## BaZnCl4 (Pnna)
HSE06 results
computed least direct gap: 6.27 eV
computed band gap with spin-orbit coupling: 6.26 eV

## Y$_{2}$NiZn$_{16}$ (R3m, No. 160)
r2SCAN results
volume: 15.2 Å³/atom

## MoFe$_{14}$Ga (Cmmm, No. 65)
r2SCAN results
mean Bader charge (Mo): 0.23 e
mean Bader charge (Fe): -0.01 e
mean Bader charge (Ga): -0.14 e

## MoNi$_{4}$Pt$_{3}$ (Immm, No. 71)
r2SCAN results
computed band gap: 0.00 eV

## LiInSnSe$_{4}$ (I-4, No. 82)
r²SCAN+rVV10 results
electron density of states mass: 0.26 m_e
effective density of conduction states at 300 K: 3.3e+18 per cm³
distance to the next conduction band: 1.24 eV
hole mass: 1.2 m_e
hole density of states mass: 2.3 m_e
effective density of valence states at 300 K: 8.5e+19 per cm³

## W$_{2}$CrAl (Immm, No. 71)
r2SCAN results
states at Fermi level with spin-orbit coupling: 0.25 per eV per atom
cohesive energy with spin-orbit coupling: 5.57 eV/atom

## Hf6NbRh5 (Immm)
r2SCAN results
energy of formation: -0.76 eV/atom

## Sc$_{3}$RuGa$_{3}$Sn$_{2}$ (P-62m, No. 189), 119Sn Mössbauer effect
r2SCAN results
isomer shift against CaSnO3 or SnO2 (Sn): 1.78 mm/s
quadrupole splitting (Sn): 0.93 mm/s
field gradient Vzz (Sn): -11.3 ×10²¹ V/m²
field gradient's asymmetry (Sn): 0.00

## TiNiPtGa (F-43m, No. 216)
r2SCAN results
interband ε2 (0.5 eV): 35
interband ε2 (0.75 eV): 51
interband ε2 (1 eV): 24
interband ε2 (1.25 eV): 13
interband ε2 (1.5 eV): 17
interband ε2 (2 eV): 19

## Ta$_{3}$SnC$_{2}$ (P6$_{3}$/mmc, No. 194)
r2SCAN results
reflectance (450 nm): 53 %
reflectance (550 nm): 59 %
reflectance (633 nm): 61 %
reflectance (650 nm): 61 %

## AlCrW$_{2}$O$_{8}$ (P2/c, No. 13)
HSE06 results
computed least direct gap: 1.42 eV

## Ti$_{6}$GeSb$_{2}$ (P-62m, No. 189)
r2SCAN results
field gradient Vzz (Ge): -6.40 ×10²¹ V/m²
field gradient's asymmetry (Ge): 0.00
quadrupole coupling size (Ge): 30.3 MHz
highest NQR line (Ge): 5.05 MHz
field gradient Vzz (Sb): 4.70 ×10²¹ V/m²
field gradient's asymmetry (Sb): 0.00

## cubic SrNbO$_{3}$
r2SCAN results
colour CIELAB (L*): 67
colour CIELAB (a*): 47
colour CIELAB (b*): 72
colour CIELAB (C*): 86

## LaRuPF (P4/nmm, No. 129)
r2SCAN results
states at the Fermi level: 0.54 per eV per atom

## CrRuAs$_{2}$ (Pmn2$_{1}$, No. 31)
r2SCAN results
electrons per atom (filled shells, Cr 3d): 5.0
band centre from the Fermi level (filled shells, Cr 3d): -2.09 eV
electrons per atom (filled shells, Ru 4d): 7.4
band centre from the Fermi level (filled shells, Ru 4d): -2.49 eV
electrons per atom (filled shells, As 4s): 1.6
band centre from the Fermi level (filled shells, As 4s): -11.66 eV

## BaMgMoF7 (P21/c)
r²SCAN+U results
mean Bader basin volume (Ba): 23.9 Å³
mean Bader basin volume (Mg): 4.5 Å³
mean Bader basin volume (Mo): 12.5 Å³
mean Bader basin volume (F): 13.8 Å³

## NaPb$_{2}$SbBr$_{8}$ (P2/m, No. 10)
r²SCAN+rVV10 results
computed least direct gap: 2.66 eV
computed band gap with spin-orbit coupling: 1.83 eV

## BiSb$_{3}$ (R-3m, No. 166), 121Sb Mössbauer effect
r²SCAN+rVV10 results
isomer shift against InSb (Sb): -2.46 mm/s
quadrupole coupling (Sb): 3.33 mm/s
field gradient Vzz (Sb): -7.60 ×10²¹ V/m²
field gradient's asymmetry (Sb): 0.60

## RbZnIF2 (Cmcm)
r²SCAN + SOC results
valence spin splitting: 0.00 meV
valence spin splitting coefficient α: 0.00 eV Å
conduction spin splitting: 0.00 meV
conduction spin splitting coefficient α: 0.00 eV Å

## K$_{3}$BaCu$_{7}$S$_{6}$ (C2/m, No. 12)
r2SCAN results
gap slope with pressure: -29.5 meV/GPa
computed gap slope with log volume: 1.19 eV
computed least direct gap slope with log volume: 1.12 eV
hydrostatic bulk modulus: 40.4 GPa

## Ca$_{2}$CoAl$_{4}$Ge$_{2}$ (I4/mmm, No. 139)
r2SCAN results
remark: metallic, and in good metals electrons carry most of the heat
electronic thermal conductivity by Wiedemann Franz at 300 K: 22 W/(m K)
bulk over shear modulus: 1.40
longitudinal sound speed: 6.18 km/s
transverse sound speed: 3.74 km/s
mean sound speed: 4.13 km/s
Debye temperature: 463 K
minimum lattice thermal conductivity: 1.1 W/(m K)

## YMg$_{2}$Ni$_{2}$ (I4/mmm, No. 139)
r2SCAN results
shear modulus: 21.8 GPa
Young's modulus: 59.8 GPa
Poisson ratio: 0.37
density: 4.64 g/cm³
hydrostatic bulk modulus: 76.7 GPa
universal anisotropy index: 0.76

## K$_{2}$Hg$_{3}$Ge$_{2}$Se$_{8}$ (Aea2, No. 41)
r²SCAN+rVV10 results
hole mass (along b): 0.67 m_e
hole mass (along a): 0.82 m_e
hole mass (along c): 0.85 m_e

## BaMgPd$_{2}$Ga$_{2}$ (P-3m1, No. 164)
r2SCAN results
states at the Fermi level per eV per atom of its element (Ba 5d): 0.56
states at the Fermi level per eV per atom of its element (Pd 4d): 0.23
states at the Fermi level per eV per atom of its element (Ga 4s): 0.052
states at the Fermi level per eV per atom of its element (Ga 4p): 0.81